Computed values

Calculations on the vacancy-vacancy pair (V(Ge)–V(Si)) in zinc-blende SiGe (an ordered alloy, charge -2, spin 1, about Cs symmetry, nucleus: Ge with 4 Si at 2.40 to 2.43 Å, 4.06 Å from the atom with the most spin, mean of 2 alike) with hybrid DFT (HSE06) (remark: the isotropic part lacks core polarization) yield a ⁷³Ge A-tensor principal component with the smallest absolute value of -5.21 MHz, a principal HFCC A(⁷³Ge), intermediate in magnitude of -5.36 MHz and a principal ⁷³Ge HFCC of greatest magnitude of -8.06 MHz.